First-principles data

Crystal & Space group & Functional & Direct-transition absorption onset at α = 1 × 10⁴ cm⁻¹ [eV] & Theoretical energy difference ΔE (absorption onset minus band gap) [eV] & Direct-transition absorption onset at α = 10 × 10⁴ cm⁻¹ [eV] & Coefficient of direct absorption for 589 nm light [per μm] & Ideal PCE at 0.5 μm absorber thickness (direct transitions only) [%] \\
\hline
caesium tetrafluorobromate & Immm & r2SCAN shifted to the HSE06 gap & 5.57 & 0.40 & 6.68 & 0.00 & 0.0 \\
KYb$_{2}$F$_{7}$ & Cmmm & r2SCAN shifted to the HSE06 gap & 6.59 & 0.08 & 6.63 & 0.00 & 0.0 \\